Calculated properties

Task: estimate the r²SCAN result for an O atom (of a hydroxyl; neighbours In at 2.10 Å (which has 5 O), Ga at 2.22 Å (5 O), In at 2.28 Å (7 O); H at 1.011 Å; 1.01 Å from the defect) at interstitial H (charge -1; as a hydroxyl; nearest metals In at 2.4 Å, Zn at 2.5 Å, Ga at 2.6 Å, Zn at 2.9 Å and In at 3.0 Å) in amorphous InGaZnO4 (remark: not checked against measurements; a learned potential made the glass; the structure isn't a minimum in HSE06; it may ionize in a larger cell; metals trap two of the electrons, and in HSE06 such forms are almost never as stable as charge +1; without the cell's charged background, about 0.2 eV higher per unit of positive charge; with the core hole its sign may differ).
Answer: ΔE_B(O 1s, initial state) with respect to the pristine-film O average 0.28 eV and O 1s BE shift (initial state only, same atom, defective minus pristine) 0.80 eV